Computed values

optB88-vdW on rev-vdW-DF2 geometries run on bare (001) face of tetragonal W2N adopting the β-Mo2N structure, ordered monolayer of the phosphonic acid C6H7O3P (R-PO(OH)2 → RPO3H* + ½ H2, R = phenyl), 3.64 molecules per nm², 2 per cell (remark: not checked against measurements; the uncoated surface has a lower, rebuilt form) finished: reaction energy per molecule (from the uncoated surface and the gas, negative if favourable) = -4.02 eV
r2SCAN+rVV10 on rev-vdW-DF2 geometries run on bare Ag(111), ordered monolayer of the phosphonic acid C11H23O3P (R-PO(OH)2 → RPO3H* + ½ H2, R = undec-10-enyl), 3.47 molecules per nm², 1 per cell (remark: not checked against measurements) finished: reaction energy per molecule (from the uncoated surface and the gas, negative if favourable) = -2.17 eV, work function of the uncoated surface = 4.56 eV
BEEF-vdW on rev-vdW-DF2 geometries run on hydroxylated rutile SnO2(110), with 4.7 terminal OH and 4.7 bridging OH per nm², ordered monolayer of the silanetriol C12H28O3Si (O-H* + R-Si(OH)3 → O-Si(OH)2R* + H2O, R = dodecyl), 4.66 molecules per nm², 2 per cell (remark: not checked against measurements; sensitive to the slab's thickness; the silanes aren't cross-linked; includes a rearrangement of the surface) finished: reaction energy per molecule (from the uncoated surface and the gas, negative if favourable) = -0.56 eV
BEEF-vdW on rev-vdW-DF2 geometries run on adsorbate-free Pt(111) surface, ordered monolayer of the alcohol C4H10O (R-OH → RO* + ½ H2, R = butyl), 5 molecules per nm², 1 per cell (remark: not checked against measurements) finished: reaction energy per molecule (from the uncoated surface and the gas, negative if favourable) = 0.48 eV, work function of the uncoated surface = 5.92 eV
rev-vdW-DF2 run on bare Rh(111), ordered monolayer of the carboxylic acid C11H5F17O2 (R-COOH → RCOO* + ½ H2, R = 1H,1H,2H,2H-perfluorodecyl), 3.22 molecules per nm², 2 per cell (remark: not checked against measurements) finished: reaction energy per molecule (from the uncoated surface and the gas, negative if favourable) = -1.46 eV, reaction energy per area (from the uncoated surface and the gas, negative if favourable) = -4.7 eV/nm², work function of the uncoated surface = 5.45 eV
rev-vdW-DF2 run on clean rutile GeO2(110), ordered monolayer of the thiol C6H6S (R-SH → RS* + H*, R = phenyl, H* on a surface anion), 4.2 molecules per nm², 3 per cell (remark: not checked against measurements; sensitive to the slab's thickness; not every molecule is bonded to the surface; protons moved, so the layer isn't quite the equation's product) finished: reaction energy per molecule (from the uncoated surface and the gas, negative if favourable) = -1.34 eV, reaction energy per area (from the uncoated surface and the gas, negative if favourable) = -5.6 eV/nm²
optB88-vdW on rev-vdW-DF2 geometries run on adsorbate-free Re(0001) surface, ordered monolayer of the carboxylic acid C7H6O2 (R-COOH → RCOO* + ½ H2, R = phenyl), 4.36 molecules per nm², 2 per cell (remark: not checked against measurements; a ring has leant over, and binds through its carbons) finished: reaction energy per molecule (from the uncoated surface and the gas, negative if favourable) = -1.81 eV
BEEF-vdW on rev-vdW-DF2 geometries run on bare (10-10)-oriented AlN surface, ordered monolayer of the sulfonic acid C12H26O3S (R-SO3H → RSO3* + H*, R = dodecyl, H* on a surface anion), 4.32 molecules per nm², 2 per cell (remark: not checked against measurements) finished: reaction energy per molecule (from the uncoated surface and the gas, negative if favourable) = -4.84 eV